Calculations on CaRhSi₃ in No. 107 (constrained to the CaRhGe₃ lattice) with PBEsol yield a c-axis resistivity–mean free path product of 14.20 10⁻¹⁶ Ω m².
Calculations on NaBaScWO6 in F-43m with HSE06 yield a ΔE_f of -2.80 eV per atom.
Calculations on TaAlW₂ in No. 225 with HSE06 yield a calculated band-gap energy of 0.00 eV.
Calculations on 3R-molybdenum diselenide with GFN1-xTB (tight binding) (remark: doubtful: it relaxed to a cell whose proportions differ from the given one's by over 8%) yield a lowest zone-centre optic mode frequency (negative when imaginary) of 131.2 cm-1.
With rVV10, we obtain for Sc4Ge2Br3Cl in Cm a ΔE_f of -1.51 eV per atom.
In experiments on unstrained GaN (zincblende, F-43m), the band gap is 3.3 eV (0 K). With revPBE0, we obtain for zinc blende gallium nitride in No. 216 (+2.25% strain along [111], no Poisson relaxation) a calculated minimum vertical band gap of 3.495 eV.
Calculations on FeNi₃Al₄ in No. 123 with EAM (force field) (remark: without LO-TO splitting) yield an ω_max(Γ) of 282 cm-1.
Calculations on ScZrRuPt in No. 216 ((001) in-plane biaxial strain of +2%, no out-of-plane cell relaxation) with HSE06 yield a lowest zone-centre optic mode frequency (negative when imaginary) of 95.70 cm-1.
With MACE-MPA-0 (machine-learned potential), we obtain for Ru₂CuAl in No. 47 a V/N of 13.3 Å^3/atom.
With r²SCAN, we obtain for AlB₄N₅ in No. 119 (pressure: 10 GPa) a lowest zone-centre optic mode frequency (negative when imaginary) of 256.1 cm-1, a Tr(κ_L)/3 at 300 K of 284.1 W/m-K, a κ_lat ⊥ c at 300 K of 347.0 W/m-K and a mean κ_lat of the monoisotopic crystal at T = 300 K of 333.9 W/m-K.
In the lab, unstrained C (graphite, P63/mmc) shows a band gap of 0.0 eV (0 K). Calculations on graphite (carbon) in No. 194 (+2% strain along [11̄00], no Poisson relaxation) with GFN1-xTB (tight binding) yield a calculated band-gap energy of 0.00 eV.
Calculations on CrMnAl in No. 107 with HSE06 yield a V/N of 11.6 Å^3/atom.
Calculations on K₂Li₂SSe in No. 99 with r²SCAN yield a V/N of 22.9 Å^3/atom.
With r2SCAN+SOC, we obtain for Rh₃Al in No. 194 (constrained to the Rh₃In lattice) a calculated band-gap energy of 0.00 eV.
With RS-DDH, we obtain for SnSi₅C₆ in No. 21 a calculated minimum vertical band gap of 2.335 eV.
With v2-sregTM, we obtain for KRb₂Nb₃O₉ in No. 156 (remark: doubtful) a m_h* (harmonic average over directions) of 1.741 m_0.
With PBEsol, we obtain for Y₂Mn₂CoNiGe₄ in No. 21 a D(E) averaged from about 0.2 eV below to about 0.2 eV above E_F of 0.924 states/eV per atom, a spin polarisation near the Fermi level of -21.16 %, a G_Hill of 58.13 GPa, a VRH Young's modulus of 149.7 GPa, a largest local spin magnetic moment μ_spin of 2.458 Bohr magnetons and a Poisson's ratio (Voigt–Reuss–Hill average) of 0.288.
Calculations on CsRb2I3 in P-3m1 with r²SCAN yield a V/N of 53.4 Å^3/atom.
With PET-OMat-S (machine-learned potential), we obtain for Zn5S2SeTe2 in R3m a V/N of 24.5 Å^3/atom.
With PBEsol, we obtain for Eu₄PtPd in No. 12 an aggregate compressional wave velocity V_P of 2.099 km/s, a speed of sound (shear waves, polycrystal) of 1.084 km/s and an elastic Debye temperature θ_D of 113.8 K.
With PBEsol, we obtain for Li2ReBr4Cl2 in P-1 (remark: not the ground state; doubtful) an electron effective mass m* of 1.70 m_0.
With vdW-DF-cx, we obtain for BaSr₂Ca₂O₅ in No. 12 (remark: doubtful) a m_h* (harmonic average over directions) of 0.855 m_0.
Calculations on Li4CuNBrCl in Imm2 (+0.5% biaxial strain in the (010) plane) with PBEsol yield an elastic strain energy of 0.291 meV/atom and a mean biaxial stress (tension positive) of 0.576 GPa.
Calculations on ordered Sn₀.₇₅Ge₀.₂₅Se in No. 8 (pressure: 0.5 GPa) with r²SCAN yield a V/N of 31.8 Å^3/atom.